First-principles data

r2SCAN+rVV10 gives triclinic TlLa8Ga3N12 (P-1, No. 2) a bulk modulus B0 of 126 GPa.

r2SCAN+rVV10 predicts that orthorhombic BaPbS2 (Amm2, No. 38) has a bulk modulus B0 of 45 GPa.

r2SCAN meta-GGA gives Ac2Si2S7 (P21/c) a bulk modulus B0 of 37 GPa.

r2SCAN+U predicts that rhombohedral FeSbO3 (R-3, No. 148) has a bulk modulus B0 of 30 GPa.

r2SCAN meta-GGA gives TaO (Pm-3m) a bulk modulus B0 of 283 GPa.

r2SCAN meta-GGA gives beta-CuI (P-3m1, No. 164) a bulk modulus B0 of 17 GPa. In the lab, CuI (F-43m) shows a bulk modulus of 35.5 GPa.

r2SCAN meta-GGA gives trigonal SrLa2Al3O9 (P-3m1, No. 164) a bulk modulus B0 of 196 GPa.

r2SCAN meta-GGA predicts that Li9Ti20N30 (C2/m) has a bulk modulus B0 of 214 GPa.